Computed values

With HSE06 hybrid DFT, we obtain for a H interstitial defect in Ba2Cu2Cd2S5 (space group C2/m) a transition level ε(1-/1+) measured from the VBM of 1.20 eV and a transition level ε(1-/1+) measured down from the CBM of 1.00 eV.
Calculations on Ho on Ca's site in CaPdP2O7 (space group Imma) with DD-RSH-CAM (remark: 4f levels left out) yield a transition level ε(0/1+) measured from the VBM of 3.55 eV and a transition level ε(0/1+) measured down from the CBM of 1.49 eV.
Calculations on O vacancy in SrSnV2O8 (space group C2/c) (site 8f at 0.23 0.23 0.21) with r2SCAN with HSE06 band edges yield a transition level ε(1+/2+) measured from the VBM of 2.71 eV, a transition level ε(1+/2+) measured down from the CBM of 2.14 eV, a transition level ε(0/1+) measured from the VBM of 3.24 eV, a transition level ε(0/1+) measured down from the CBM of 1.61 eV, a transition level ε(1-/0) measured from the VBM of 3.87 eV and a transition level ε(1-/0) measured down from the CBM of 0.99 eV.
With HSE06 hybrid DFT, we obtain for a B-on-C substitution next to a N-on-C substitution in zincblende silicon carbide a transition level ε(0/1+) measured from the VBM of 0.29 eV and a transition level ε(0/1+) measured down from the CBM of 1.94 eV.
With r2SCAN with HSE06 band edges, we obtain for a N-on-O substitution in KErO2 (space group R-3m) (remark: 4f levels left out) a transition level ε(1-/0) measured from the VBM of 2.47 eV and a transition level ε(1-/0) measured down from the CBM of 3.17 eV.
Calculations on N on S's site in Cu2GaBS4 (space group I-4) with HSE06 hybrid DFT (remark: further charges may be stable) yield a transition level ε(1-/0) measured from the VBM of 0.49 eV and a transition level ε(1-/0) measured down from the CBM of 2.59 eV.
With HSE06 hybrid DFT, we obtain for N on O's site in KNa2YSi6O15 (space group Imma) (site 8h at 0 0.12 0.41) (remark: further charges may be stable) a transition level ε(1-/0) measured from the VBM of 2.79 eV and a transition level ε(1-/0) measured down from the CBM of 3.91 eV.
Calculations on O on F's site in Ba2Mg3F10 (space group C2/m) (site 4i at 0.37 0 0.26) with HSE06 hybrid DFT yield a transition level ε(0/1+) measured from the VBM of 1.80 eV, a transition level ε(0/1+) measured down from the CBM of 7.69 eV, a transition level ε(1-/0) measured from the VBM of 4.42 eV and a transition level ε(1-/0) measured down from the CBM of 5.06 eV.
Calculations on the Se self-interstitial in Rb2AgAs3Se6 (space group P21/c) with r2SCAN+rVV10 with HSE06 band edges (remark: further charges may be stable) yield a transition level ε(2-/0) measured from the VBM of 1.33 eV and a transition level ε(2-/0) measured down from the CBM of 0.81 eV.
Calculations on a P-on-S substitution in Ba2TiS4 (space group Pnma) (Wyckoff site 4c, atomic coordinates 0.19, 0.25, 0.4) with HSE06 hybrid DFT yield a transition level ε(2+/3+) measured from the VBM of 0.88 eV, a transition level ε(2+/3+) measured down from the CBM of 2.07 eV, a transition level ε(1+/2+) measured from the VBM of 1.00 eV, a transition level ε(1+/2+) measured down from the CBM of 1.96 eV, a transition level ε(1-/1+) measured from the VBM of 1.47 eV and a transition level ε(1-/1+) measured down from the CBM of 1.48 eV.
Calculations on a W-on-Nb substitution in Mg3Nb2O8 (space group Cmce) with HSE06 hybrid DFT (remark: further charges may be stable) yield a transition level ε(0/1+) measured from the VBM of 4.35 eV, a transition level ε(0/1+) measured down from the CBM of 1.76 eV, a transition level ε(1-/0) measured from the VBM of 5.28 eV, a transition level ε(1-/0) measured down from the CBM of 0.84 eV, a transition level ε(3-/1-) measured from the VBM of 5.82 eV and a transition level ε(3-/1-) measured down from the CBM of 0.30 eV.
Calculations on a P-on-C substitution in rhombohedral boron carbide (3a position with (x, y, z) = (0, 0, 0)) with r2SCAN with HSE06 band edges yield a transition level ε(0/1+) measured from the VBM of 1.54 eV and a transition level ε(0/1+) measured down from the CBM of 0.99 eV.
Calculations on a Li-on-Zn substitution in SrZn2Sb2 (space group P-3m1) with HSE06 hybrid DFT yield a transition level ε(1-/0) measured from the VBM of 0.01 eV and a transition level ε(1-/0) measured down from the CBM of 0.36 eV.
With DD-RSH-CAM, we obtain for interstitial Ag in Ag3NSeO3 (space group R3c) a transition level ε(0/1+) measured from the VBM of 2.50 eV and a transition level ε(0/1+) measured down from the CBM of 0.08 eV.
Calculations on a Zn-on-Ga substitution next to a Ga vacancy in gallium(III) phosphide with HSE06 hybrid DFT (remark: Zn_Ga–v_Ga(-1) can rearrange into a lower defect; the host may rearrange around Zn_Ga–v_Ga(-1); the host may rearrange around Zn_Ga–v_Ga(-2); Zn_Ga–v_Ga can rearrange into a lower defect) yield a transition level ε(2-/1-) measured from the VBM of 0.86 eV and a transition level ε(2-/1-) measured down from the CBM of 1.38 eV.
With HSE06 hybrid DFT, we obtain for a F-on-Se substitution in Ba3P2Se8 (space group P21/c) (4e Wyckoff site, (x, y, z) = (0.12, 0.55, 0.15)) a transition level ε(1-/1+) measured from the VBM of 1.30 eV and a transition level ε(1-/1+) measured down from the CBM of 0.74 eV.